DFT results

DD-r2SCANH with spin-orbit coupling gives ordered Mg0.7Zn0.3O (No. 59) a bandgap difference (lowest direct − fundamental, DD-r2SCANH) of 0.11 eV.
r2SCAN+rVV10 gives U2V2O9(SeO4)2 (No. 2) a bulk modulus K of 27 GPa.
HSE06 predicts that PbCu2SiS4 (No. 31) has a volume of 21 Å3/atom.
r2SCAN+U predicts that ordered W0.5Mo0.5O3 (No. 11) has a volume of 13 Å3/atom.
r²SCAN predicts that Ba3O2(O2) (No. 107) has a formation enthalpy of -2.4 eV/atom.
RPBE predicts that a (210)-oriented TiTaSi2 surface (No. 11) has a nitrogen adsorption energy calculated with the RPBE functional of -0.77 eV.
HSE06+D3 gives Bi3Ga2IrO9 (No. 2) a volume of 14 Å3/atom.
r²SCAN gives LaHf2N4 (P21/c) (no spin) a formation enthalpy of -1.6 eV/atom.
PBEsol gives a (010)-oriented Ni3B4 surface (No. 71) (without spin polarization) a surface formation energy of 1.7 J/m^2.
r²SCAN gives a (11-20)-oriented PtGa surface (No. 194) a surface formation energy of 1.3 J/m^2.
HSE06 predicts that AgMg2InS4 (No. 121) has a calculated bandgap energy of 2.9 eV.
r²SCAN predicts that KAlSiO4 (No. 82) has a net magnetization of 0.0 μB/atom.
r²SCAN gives Ir8O (P-3m1) a formation enthalpy of 0.2 eV/atom.
r²SCAN gives TiSi31 (No. 217) a calculated density of 2.33 g/cm3, an E_hull (compound itself excluded from the hull) of 117 meV atom⁻¹ and an E_coh of 4.60 eV/atom.
r2SCAN+rVV10 predicts that ordered PtSb0.5As1.5 (No. 4) has a net magnetization of 0.0 μB/atom.
r²SCAN predicts that Y3Ni (No. 62) has a modulus of rigidity of 20 GPa and a Young's modulus E of 53 GPa.
r²SCAN gives Ba5Nb2O9(O2) (C2/c) a formation enthalpy of -3.0 eV/atom.
r2SCAN+rVV10 predicts that CsTi3PbBi3 (No. 166) has an area-weighted mean surface energy from the Wulff construction of 0.36 J/m^2, a fractional area of the dominant set of symmetry-equivalent faces on the Wulff polyhedron of 71 %, a flatness of the equilibrium crystal habit of 4.52, a Wulff shape elongation of 1, a degree of sphericity of the equilibrium crystal habit of 0.63 and a 5 nm particle formation energy of -0.243 eV/atom.
r²SCAN gives a (10-11)-oriented CoPt2Sn3 surface (No. 194) a surface formation energy of 1.2 J/m^2.
r²SCAN predicts that K6Cu3MnTa2Se4S8 (Fddd) has a bulk modulus K of 21 GPa.
r²SCAN gives a (12-32)-oriented Pt7GaO15F surface (No. 146) a surface formation energy of 1.7 J/m^2.
r²SCAN gives a (001)-oriented Pd3Pb3Bi4 surface (No. 97) (slab: large) a ΔE_ads(CO) at the r²SCAN level of -1.42 eV.
HSE06 predicts that NaLiZnSnS4 (No. 82) has a calculated bandgap energy of 2.8 eV.
r²SCAN gives LiVMo2S6 (No. 193) a calculated bandgap energy of 1.1 eV.
r2SCAN+rVV10 predicts that Na5Al32Ge4 (No. 99) has a modulus of rigidity of 29 GPa and a Young's modulus E of 73 GPa.
HSE06 predicts that LiCuCdSiSe2S2 (Pc) has a calculated bandgap energy of 2.4 eV.
r²SCAN predicts that a (010)-oriented Nb3V7O20 surface (No. 1) has a surface formation energy of 1.0 J/m^2.
r2SCAN+rVV10 predicts that K2PbSnI2Cl4 (No. 14) has a modulus of rigidity of 7 GPa and a Young's modulus E of 19 GPa.
HSE06 gives Ca2HfZrO6 (P21/c) a volume of 13 Å3/atom.
r²SCAN gives Li3Ta8Ir8Al3Sn5 (Pmm2) a volume of 17 Å3/atom.
the study of doping limits (r2SCAN+rVV10, against HSE06's band edges) gives Zn2InAl3Se8 (C2) a p-type pinning level E_pin − E_VBM of 0.97 eV, an E_C − E_F at the n-type doping limit of 0.96 eV and a doping limit (lesser of n-type and p-type) of 0.96 eV.
r2SCAN+rVV10 gives the (001) surface of PuB2O6 (C2/c) a semi-local DFT ionization potential (IP) of 7.79 eV and a χ (semilocal DFT) of 6.18 eV.